First-principles data

Q: What does PET-OMat-S (machine-learned potential) give for ZrCuSiP (space group No. 129)?
A: The ΔEf is -0.73 eV/atom.

Q: What does PBE+D3(BJ) give for an isolated sheet of ZrSSe (space group No. 156) (thickness of 3 layers)?
A: The conduction-band effective mass is 0.43 m0.

Task: estimate the r2SCAN result for the Al_Si defect (next to 4 Hf and 4 Si) in HfSi2 (space group No. 15) (site fraction 1/20).
Answer: lattice parameter a 3.670 Å, lattice parameter b 14.58 Å, lattice parameter c 3.642 Å, average distance from the dopant site to its 8 nearest neighbors 2.717 Å and relative change in volume per atom 0.405 %

Task: estimate the PBEsol result for the Ni_Co defect in TiNbCo3Al3 (space group No. 166) (site fraction 1/12) (remark: doubtful).
Answer: total spin moment ms of the cell 1.118 μB

Task: estimate the r²SCAN+rVV10 result for the Ga_Ge defect in GeSb2S4 (space group No. 160) (site fraction 1/4).
Answer: calculated widest DOS gap near the Fermi level EF 0.578 eV and calculated occupied-unoccupied gap 0.000 eV

Q: What does PBEsol give for the (11-20) face of Ti2CN (space group No. 166) (film 4.5 angstroms in thickness)?
A: The density of states within about 0.2 eV of the Fermi energy is 0.424 states/eV per atom.

Q: What does PW91 give for a slab cut parallel to the (110) plane of LiZnP (approximately 14 Å thick, with In on the outermost Li sites)?
A: The electron affinity χ is 3.09 eV.

Task: estimate the HSE06@PBE result for the (10-10) face of wurtzite ZnSe (space group No. 186) (film 3.5 angstroms in thickness).
Answer: calculated minimum direct band gap 3.297 eV
In the lab, bulk ZnSe (wurtzite, P63mc) shows a band gap of 2.8 eV (300 K, direct).

Q: What does HSE06@PBE give for the (110) face of NaSi2N3 (space group No. 36) (film 4.8 angstroms in thickness)?
A: The calculated bandgap is 3.92 eV.

Q: What does PBEsol give for the Si_Al defect in zinc blende AlP (space group No. 216) (site fraction 1/16)?
A: The lattice parameter a is 5.451 Å, the average distance from the dopant site to its 4 nearest neighbors is 2.280 Å and the relative change in volume per atom is -1.111 %.

Task: estimate the PBEsol result for the (100) face of In5As3Sb2 (space group No. 119) (film 6.7 angstroms in thickness).
Answer: surface energy σ 0.52 J/m²

Task: estimate the r2SCAN result for the (11-20) face of TiTaC2 (space group No. 166) (film 9.3 angstroms in thickness).
Answer: calculated bandgap 0.00 eV